1. TiV2N in P4/nmm, (100) surface, 6.0 Å film: r²SCAN DOS near E_F (about ±0.2 eV) 1.019 states/eV per atom
2. fcc Pd, niobium at a substitutional site, 1/27 substitution: r²SCAN ΔE_sub -3.03 eV
3. Ti5C3Si2 MAX phase, substitutional tungsten impurity at the titanium site (site 1 of 3), 1/20 substitution: mBEEF (remark: doubtful: it includes the strain energy of another functional's geometry) ΔE_sub 1.53 eV
4. MnAuAg(110) surface in I4mm, 9.4 Å thick film: HSEsol (remark: doubtful: it includes the strain energy of another functional's geometry) specific surface energy 1.12 J/m²
5. Li2AuSn2(001) surface in I41/amd, 9.8 Å thick film: BEEF-vdW work function φ 4.06 eV
6. HfFe4Ge2 in P42/mnm: GGA-PBEsol DOS near E_F (about ±0.4 eV) 0.918 states/eV per atom, spin polarization near the Fermi level 1.09 %, maximum spin magnetic moment on a single atom 1.000 μ_B
7. Sc3Au2Cu(101) surface in P4/mmm, 12.6 Å thick film: LDA DOS near E_F (about ±0.2 eV) 0.723 states/eV per atom
8. RhCo3Sb12 in R-3, neutral Rh-on-Co antisite, 32-atom cell: r²SCAN avg. 1NN radial relaxation around the defect (+ outward, − inward) 0.067 Å, displacement d_max of the most displaced host atom 0.075 Å